Q: What does HISS give for an isolated sheet of ZrTiSnS₆ (R3) (number of layers: 2) (remark: doubtful: the cells may differ in a second way, such as a distortion that only some of them made, so their differences needn't come from the stated change)?
A: The electron affinity is 5.86 eV.

Task: estimate the GGA-PBEsol result for ScPt₅Si (P4/mmm).
Answer: density of states within about 0.4 eV of the Fermi level 0.368 states/eV per atom

Task: estimate the PBEsol+DMFT result for an antimony-on-tantalum substitution (Sb(Ta)) in TaNbSi₃C₅ (P3m1) (1 of 4 replaced).
Answer: largest lasting moment of a d shell in the paramagnet 0.095 μB and largest instantaneous moment of a d shell 1.630 μB

Q: What does HSE give for Ag₄Zn₂Ga₅ (C2/m) (remark: doubtful: it includes the strain energy of another functional's geometry)?
A: The energy of formation is 0.00 eV per atom.

Q: What does WC give for Ta₃Cr₈Ga (P3m1)?
A: The density of states within about 0.4 eV of the Fermi level is 0.815 states/eV per atom.

Task: estimate the rSCAN result for Ir2SbAsS2 (P21) (remark: doubtful: it includes the strain energy of another functional's geometry).
Answer: energy of mixing from IrSbS and IrAsS in the P213 structure 33.09 meV/atom

Q: What does GGA-PBEsol give for MgPt₂In (I4/mmm)?
A: The energy of formation is -0.67 eV per atom.

Q: What does MACE-MPA-0 (machine-learned potential) give for a neutral hafnium vacancy (V(Hf)) in calcium hafnium oxide (Imma) (30-atom supercell, referenced to the pure elements)?
A: The defect formation energy is 16.87 eV.

Q: What does r²SCAN+rVV10 give for a (0 1 0)-oriented La₂AgSi surface (P2₁/m) (film 6.6 angstroms in thickness)?
A: The density of states within about 0.2 eV of the Fermi level is 1.020 states/eV per atom.

Q: What does GGA-PBEsol give for a neutral hafnium vacancy (V(Hf)) (next to 5 Hf, 1 Nb and 8 Zn) in Hf₄NbZn₅ (P4/mmm) (40-atom simulation cell)?
A: The density of states within about 0.4 eV of the Fermi level is 0.634 states/eV per atom.

Q: What does PET-OMAD-S (machine-learned potential) give for KNaPdS2 (Cmc21)?
A: The shear modulus (Hill average) is 18.41 GPa, the Young's modulus (Hill average) is 47.35 GPa, the Poisson's ratio (Hill average) is 0.286, the longitudinal speed of sound in a polycrystal is 4.174 km/s, the transverse speed of sound in a polycrystal is 2.287 km/s and the elastic Debye temperature is 271.1 K.

Q: What does r²SCAN give for the (11-20) surface of Sc4Pt3Ga (R-3m) (6.9 Å film)?
A: The density of states within about 0.2 eV of the Fermi level is 0.608 states/eV per atom.

Task: estimate the MGGAC result for a (112̄0)-oriented SrPtGa surface (P6̄m2) (film 6.5 angstroms in thickness) (remark: doubtful).
Answer: density of states within about 0.2 eV of the Fermi level 0.506 states/eV per atom

Q: What does GGA-PBEsol give for ordered ScMnSi₀.₂₅Ge₀.₇₅ (Pm) (remark: not the ground state)?
A: The net moment is 0.62 μB per atom.

Q: What does GGA-PBEsol give for TaIr₂RuSi₂ (I4mm)?
A: The transverse speed of sound in a polycrystal is 3.092 km/s and the elastic Debye temperature is 430.6 K.

Task: estimate the HSE result for a (1 0 0)-oriented LaNb₂Al₄ surface (I4/mmm) (film 14.0 angstroms in thickness).
Answer: density of states within about 0.2 eV of the Fermi level 0.486 states/eV per atom